Computed values

crystal; space group; case; theory; remark; result
monoclinic HfO2; P21/c; La on Hf's site next to a vacancy of O, charge +2, spin 1/2, on the O site with 3 Hf at a mean 2.08 Å, about C1 symmetry, nucleus: O with 3 Hf at 2.13 to 2.59 Å and 1 O at 2.39 Å, with the most spin; HSE06; -; local p-channel spin population (PAW-sphere projection) 0.594 electrons
α-quartz SiO2; P3_221; nitrogen-for-oxygen substitution, charge 0, spin 1/2, about C1 symmetry, nucleus: N with 2 Si at 1.70 to 1.71 Å, part of the defect and with the most spin; HSE06; -; local p-channel spin population (PAW-sphere projection) 0.545 electrons
anatase TiO2; I4_1/amd; aluminum-for-titanium substitution, charge 0, spin 1/2, about Cs symmetry, nucleus: Ti with 6 O at 1.84 to 2.07 Å, 2.07 Å from the atom with the most spin; HSE06; a lower, rearranged state exists; "local p-channel spin population (PAW-sphere projection) -0.003 electrons; integrated d spin density inside the atomic PAW sphere -0.023 electrons"
monoclinic ZrO2; P2_1/c; vacant oxygen site, charge +1, spin 1/2, on the O site with 3 Zr at a mean 2.09 Å, about C1 symmetry, nucleus: O with 3 Zr at 2.04 to 2.19 Å, 3.78 Å from the atom with the most spin; HSE06; -; local p-channel spin population (PAW-sphere projection) 0.004 electrons